First-principles data

formula & case & method & remark & ⁶⁹Ga nuclear quadrupole coupling eQV_zz/h [MHz] & spin density integrated over the atom's Voronoi cell [electrons] \\
\hline
α-gallium nitride & interstitial O atom (O$_{\mathrm{i}}$), charge -1, spin 1/2, about Cs symmetry, nucleus: Ga with 5 N at 1.97 to 2.27 Å, 2.27 Å from the atom with the most spin & r²SCAN on HSE06 geometries & this charge is never the stable one & 11.2 & 0.006 \\
monoclinic gallium oxide & Zn-for-Ga substitution (Zn$_{\mathrm{Ga}}$), charge 0, spin 1/2, on the Ga site with 4 O at a mean 1.84 Å, about Cs symmetry, nucleus: Ga with 6 O at 1.92 to 2.08 Å, 2.05 Å from the atom with the most spin, mean of 2 alike & r²SCAN on HSE06 geometries & - & 12.4 & -0.007 \\